First-principles data

| crystal | system | functional | remark | shortest N(adsorbate)-Al(surface) bond length [Å] | largest-magnitude change in Si-N bond length on adsorption (signed) [Å] | largest-magnitude change in C-N bond length on adsorption (signed) [Å] | largest-magnitude change in Si-C bond length on adsorption (signed) [Å] |
|---|---|---|---|---|---|---|---|
| SiMe3(NMe2) adsorbed on fluorinated α-Al2O3(0001), with 5.1 terminal F and 5.1 bridging F per nm² | associative (non-dissociative) adsorption at 0.73 nm⁻² | r2SCAN+rVV10 | a bond of the surface opens | 1.98 | 0.150 | 0.054 | -0.023 |